Computed values

## Ti3Ru2Tl3 (space group P-62m)
MACE-MPA-0 (machine-learned potential) results
cell volume per atom: 18 Å³/atom

## KLiCrO4 (space group I-4)
HSE03 results
calculated lowest direct bandgap: 4.378 eV
directional harmonic mean hole mass ⟨1/m<sub>h</sub>*⟩⁻¹: 5.604 m_e